Calculated properties

| formula | symmetry | system | theory | density of states within about 0.4 eV of the Fermi level [states/eV per atom] |
|---|---|---|---|---|
| CaY2Cu | P4/mmm | Au substituting for Cu, 1 in 8 | r2SCAN | 1.022 |
| Mg3Pd2Ag3 | P-62m | Cd substituting for Mg, 1 in 9 | HSE03 | 0.291 |
| NbZr2HfN4 | P4/mmm, tetragonal | sodium-on-zirconium substitution (NaZr), 1 in every 8 substituted | HSE06 | 0.265 |
| Ir2Ga9 | Pc | - | HSE06 | 0.173 |